Simulation summary

crystal  symmetry  method  result
AgAlCuNi  F-43m, #216  GGA-PBE  lowest optical phonon at the zone centre (negative if imaginary) 138.3 cm⁻¹
CPbSnV  P3m1, #156  GGA-PBE  formation energy 0.74 eV/atom